First-principles data

DFT-r2SCAN run on polar orthorhombic (Pca21) HfO2 with Cr on 18.8% of the cation sites and compensating vacancies on 4.69% of the O sites, stress-free, one quasi-random Hf26Cr6O61 cell, single domain, axis 1 the long one and 3 along the polarization as counted from fluorite (remark: not checked against measurements) finished: piezoelectric tensor element e33 = -1.72 C m⁻², piezoelectric tensor element e31 = -1.28 C m⁻², piezoelectric tensor element e32 = -1.24 C m⁻², piezoelectric tensor element e15 = -0.30 C m⁻², piezoelectric tensor element e24 = 0.36 C m⁻²
rev-vdW-DF2 run on Si(001)-2×1 with adsorbed H on all spectator sites, band of the Si-Cl stretch of Cl bonded to Si (mixed with the motion of the slab's own bonds; one mode per cell) at the reacting site before the step Cl* + H* → HCl(g) (with one atom from each of two neighbouring top atoms that aren't dimerised (SiH-Cl and GeH-H); each site atom also has an outer H), in-plane cell area of 2.4 nm² finished: ⟨d⟩ of the stretching bonds = 2.091 Å
r2SCAN+rVV10 run on a free-standing (001) film of 6 cation layers cut from anatase (I41/amd) TiO2, 2×2 cell, with 3 NH3 taken up on each face per 57 Å² cell (remark: not checked against measurements; sensitive to the arrangement of H) finished: out-of-plane distance between metal-ion layers 1 and 2, numbered from the termination with the higher vacuum level = 2.386 Å, out-of-plane distance between metal-ion layers 2 and 3, numbered from the termination with the higher vacuum level = 2.380 Å, out-of-plane distance between metal-ion layers 3 and 4, numbered from the termination with the higher vacuum level = 2.384 Å, out-of-plane distance between metal-ion layers 4 and 5, numbered from the termination with the higher vacuum level = 2.385 Å, out-of-plane distance between metal-ion layers 5 and 6, numbered from the termination with the higher vacuum level = 2.365 Å
r2SCAN + one-dimensional multiphonon theory with HSE06 coupling run on β-Ga2O3 (C2/m), Ag on Ga's site, on the Ga site with 6 O neighbours at a mean 2.00 Å, net spin 1 μB at charge -1 and 0 μB at charge -2 (remark: the host also self-traps holes; other routes probably dominate; depends on where the coupling is taken; such values missed their lab check badly, and real capture can be far faster) finished: hole capture cross section by direct multiphonon emission at room temperature for the defect in charge state -2 = 8.5e-19 cm²
DFT-r2SCAN run on amorphous InGaZnO_x (In/Ga/Zn molar ratio 1/1/2), O atom (bonded to 2 Ga and 2 Zn; 3.64 Å from the defect) at an O vacancy holding one H (charge -1; as H on metal; the missing O was bonded to 1 In and 2 Zn; nearest metals Zn at 1.6 Å, Zn at 1.9 Å, In at 2.0 Å, Zn at 3.0 Å and Zn at 3.1 Å) (remark: such values missed their lab check; a learned potential made the glass; it may ionize in a larger cell; metals trap two of the electrons, and in HSE06 such forms are almost never as stable as charge +1) finished: ¹⁷O quadrupole coupling C_Q (eQV_zz/h) = 4.98 MHz, electric field gradient asymmetry parameter = 0.21
CCSD(T)//PBE0-D3(BJ) run on gas-phase reaction Zr(iPr)(NMe2)3 → Zr(NMe2)3 + iPr (remark: not checked against measurements) finished: bond-breaking enthalpy at 298 K = 271.4 kJ/mol
HISS + one-dimensional multiphonon theory with HSE06 coupling run on beta-trisilicon tetranitride, B_Si-Hᵢ associate, spin-polarized, total moment 0 μB at charge state 0 and 1 μB at charge state -1, not the lowest-energy structure but a metastable one at charge state 0 (remark: a lower electronic state was found; one charge is never the lowest (negative U); the carrier changes its orbital on the way; one vibration describes it poorly; from an extrapolated curve; such values missed their lab check badly, and real capture can be far faster) finished: σn(T = 300 K) for direct multiphonon capture of an electron at a defect of charge 0 = 1.4e-19 cm²
RPBE//r2SCAN+rVV10 run on bare Cu(111) following hydrogen adsorption, 6.1 × 10¹⁴ cm⁻² H added, reaction H(g) → H(surface), surface area of 0.66 nm² per cell (remark: r2SCAN+rVV10 missed its lab check) finished: cumulative average reaction energy up to this coverage, starting from zero = -2.37 eV
a collision-limit estimate on ωB97M(2)//PBE0-D3(BJ) run on gas-phase reaction TeFCl → TeCl + F (remark: not checked against measurements; spin-orbit coupling is treated only roughly) finished: log10 k∞ (s⁻¹), upper bound, 200 °C = -22.0, log10 k∞ (s⁻¹), upper bound, 300 °C = -15.4, log10 k∞ (s⁻¹), upper bound, 400 °C = -10.8
DFT-r2SCAN run on aluminium arsenide, O_As-Si_Al associate, charge +1, C3v symmetry, local vibrational mode: the 3rd highest of 5, in a phonon gap (remark: its lab check passed, but had no case like this) finished: ν_harm = 275 cm⁻¹, harmonic wavenumber for a supercell of 64 lattice sites with single-k-point sampling = 266 cm⁻¹, ω_harm (¹⁶O→¹⁸O at defect O) = 265 cm⁻¹
B3LYP-D4/C-PCM run on second transition state in the aqueous cleavage of the Ge-Ge bond of GeH2(OH)-GeH3 (a cluster model of germanium) by water, 3 further explicit waters, in pure water, direct path with no adduct; at this point: H transfer finished: Ge–Ge_LG distance (LG: leaving group) = 4.232 Å, unsigned wavenumber of the imaginary mode = 748 cm⁻¹
DFT-PBEsol run on wurtzite GaN with Li on 12.5% of the cation sites and Ti on 25% of the cation sites, stress-free, one quasi-random Ga30Ti12Li6N48 cell, single domain (remark: the same calculation in r2SCAN+rVV10 missed its lab check; functionals disagree widely) finished: piezoelectric coefficient d33 = 9.3 pm/V, effective piezoelectric coefficient d33,f of a clamped film along c = 6.09 pm/V
DFT-HSE06 run on substitutional defect La_Mo in an unsupported 2H-MoS₂ sheet one monolayer thick (remark: the spin is unsure; may be a broken-symmetry spin state; such sites, shapes and spins missed their lab check) finished: total spin magnetisation (q = 0) = 1 Bohr magnetons
RPBE//rev-vdW-DF2 run on the reaction 3/2 Mo(s) + MoOCl4(g) → 2 MoCl2(s) + 1/2 MoO2(s) (remark: this method missed its lab check, putting depositions too far uphill) finished: ΔEel for the reaction = -1.34 eV, ΔG_rxn (200 °C, each gas at 1 bar) = -0.16 eV, ΔG_rxn (300 °C, each gas at 1 bar) = 0.08 eV, ΔG_rxn (400 °C, each gas at 1 bar) = 0.31 eV
r2SCAN+rVV10//rev-vdW-DF2 run on Langmuir–Hinshelwood step RuCl₄* + SiH₃* → RuCl₃* + SiH₃Cl* on the mixed Ru–Si termination of RuSi(110) (structure type CsCl) (remark: the same calculation in rev-vdW-DF2 missed its lab check; the saddle is only one stage's, and another may be higher; DFT didn't follow the whole path) finished: Ea relative to separately adsorbed reactants = 0.50 eV
ωB97X-D3(BJ) run on association complex formed by InCl₃ and SiH₂Cl₂ in the gas phase before they exchange ligands to yield InHCl₂ and SiHCl₃, in the singlet electronic state finished: d(In–Cl) for the bond broken by the reaction = 2.31 Å, Mayer bond order of the reaction's scissile In–Cl bond = 0.99, d(Si–H) for the bond broken by the reaction = 1.47 Å, Mayer bond order of the reaction's scissile Si–H bond = 0.94, In-H bond distance (bond that forms during the reaction) = 3.23 Å, In-H MBO (bond formed on reaction) = 0.00
ωB97M(2) with measured sublimation enthalpies run on reaction Ir(EtCp)(chd)(g) + 69/2 O3(g) → Ir(s) + 13 CO2(g) + 69/2 O2(g) + 17/2 H2O(g), chd: 1,3-cyclohexadiene (remark: the same calculation in ωB97M-V missed its lab check) finished: ΔH_rxn(298 K) = -138.13 eV
transition-state theory on r2SCAN+rVV10 run on a-Al₂O₃ (7.2 OH/nm²), reaction C2H5O* + H* → EtOH at a full inhibitor layer of ethanol (bound by EtOH + OH* → C2H5O* + H2O; 5.4 per nm²), A = 1.11 nm² per cell (remark: this method missed its lab check on layers' densities and losses; one patch of a glass that a learned potential made; the slab has a lower form) finished: Arrhenius activation energy Ea,f of the forward step, T = 250 °C = 0.22 eV, log10 A_fwd (pre-exponential in s⁻¹, T = 250 °C) = 12.8, log10 of the forward rate constant in s⁻¹ at 250 °C = 10.7, log10 of the backward rate constant (s⁻¹) at 250 °C = 11.3, EA (Arrhenius) for volatile product desorption at 250 °C = 0.74 eV, log10(ν_des / s⁻¹) of the gaseous product at 250 °C = 16.9
harmonic transition-state theory on r2SCAN+rVV10//rev-vdW-DF2 run on F loss from adsorbed Mo(NH₂)F₅ to give Mo(NH₂)F₄* and F* on β-Mo₂N(001) with Mo/N termination (remark: the same calculation in rev-vdW-DF2 missed its lab check on barriers; may include the slab's own magnetism) finished: base-10 logarithm of the forward reaction rate constant in s⁻¹ at 200 °C = 7.6, base-10 logarithm of the forward reaction rate constant in s⁻¹ at 300 °C = 8.4, base-10 logarithm of the forward reaction rate constant in s⁻¹ at 400 °C = 9.0, log10 of the backward rate constant in site⁻¹ s⁻¹ at 300 °C and unit coverages = -11.0
ωB97M-V//ωB97X-D3(BJ) run on the gas-phase addition MoO2I2 + CH3OH → MoO(CH3O)(OH)I2 (remark: not checked against measurements) finished: 298 K reaction enthalpy = -32.9 kJ/mol, Gibbs free energy change for the reaction at 100 °C and 1 bar = 29.3 kJ/mol, Gibbs free energy change for the reaction at 200 °C and 1 bar = 46.1 kJ/mol, Gibbs free energy change for the reaction at 300 °C and 1 bar = 62.6 kJ/mol, Gibbs free energy change for the reaction at 400 °C and 1 bar = 78.9 kJ/mol
RPBE//rev-vdW-DF2 run on rhodium monosilicide (Pnma, orthorhombic), (201)-oriented surface, outer planes as cut: Rh/Si/Si/Rh at depths of 0.0/0.3/0.7/1.1 Å, axes: 5.6 × 3.1 × 6.4 Å (remark: not checked against measurements) finished: surface formation energy = 2.0 J/m2
RPBE//PBE0-D3(BJ) run on gas-phase reaction Al(iPr-amd)(CH3)2 → Al(CH3)3 + CH3CH(CH3)NCNCH(CH3)CH3, iPr-amd: N,N'-diisopropylacetamidinate (remark: the same calculation in ωB97M-V missed its lab check on main-group barriers; a bond opens before this saddle, over an unknown barrier) finished: ΔH‡_298 (single step) = 209.4 kJ/mol
ωB97M-V//ωB97X-D3(BJ) run on gas-phase dissociation TaCl5(NCMe) → TaCl4(NCMe) + Cl, NCMe: acetonitrile (remark: not checked against measurements) finished: bond strength (BDE, 0 K) = 3.48 eV
harmonic transition-state theory on rev-vdW-DF2 run on Al/Sc-terminated Al₃Sc(111): AlH(N(CH₃)₂)* -> AlH* + N(CH₃)₂* (remark: this method missed its lab check on barriers) finished: base-10 logarithm of the forward reaction rate constant in s⁻¹ at 200 °C = 0.1, base-10 logarithm of the forward reaction rate constant in s⁻¹ at 300 °C = 2.3, base-10 logarithm of the forward reaction rate constant in s⁻¹ at 400 °C = 3.9, log10 of the backward rate constant in site⁻¹ s⁻¹ at 300 °C and unit coverages = 5.2